Computed values

MgGeN2 (No. 156), (0001)-plane biaxial strain: +1%; PET-OMAD-S (machine-learned potential) (remark: without LO-TO splitting); highest phonon wavenumber at q = 0 (without LO–TO splitting) 800 cm-1
beta-K2Hg3Ge2S8, -3% strain applied along the [100] axis; CHGNet 0.3.0 (machine-learned potential); ΔE vs. the undeformed cell 0.615 meV/atom; uniaxial stress σ (positive in tension) -0.177 GPa
pyrochlore Y2Ge2O7 (No. 227), +1.2% strain applied along the [111] axis; HSE06@PBE; calculated minimum direct band gap 5.104 eV
YInTe2Cl2, ultrathin sheet, +1.2% in-plane biaxial strain; GGA-PBEsol; directional harmonic mean hole mass ⟨1/m_h*⟩⁻¹ 0.729 m0
NbW2Ge3Si3 (No. 107); LDA; calculated E_g 0.00 eV
cubic perovskite NaMoO3; r²SCAN (remark: doubtful: it includes the strain energy of another functional's geometry); total-energy difference E − E_R-3c 7.73 meV/atom
Sc2Os2O7 (Fd-3m); SevenNet-0 (machine-learned potential); atomic volume 11.3 Å³ per atom
InAg7O4 (P2/m); MACE-MPA-0 (machine-learned potential); arithmetic mean of the Voigt and Reuss shear moduli 2.88 GPa; isotropic Young's modulus in the Voigt–Reuss–Hill (VRH) scheme 8.45 GPa